DFT results

| formula | symmetry | functional | result | expt. |
|---|---|---|---|---|
| tetragonal Mn2BaGeTe | I4mm | HSE06 | calculated lowest direct bandgap 0.61 eV | - |
| BaReO3Cl3 | Cc | r2SCAN+rVV10 | V/N 22.3 Å³/atom | - |
| cubic perovskite lithium barium fluoride | - | r²SCAN | density ρ 5.29 g cm⁻³; E_compound − E_competing phases -17 meV/atom; atomization energy per atom 5.03 eV per atom | density 5.2 g/cm³ |
| monoclinic Fe3CuO6 | Cm | r²SCAN | maximum atomic magnetic moment μ_max 3.71 μB; spontaneous magnetization 0.33 T; ferromagnetic stabilization energy relative to the lowest competing magnetic order -192 meV per magnetic atom | - |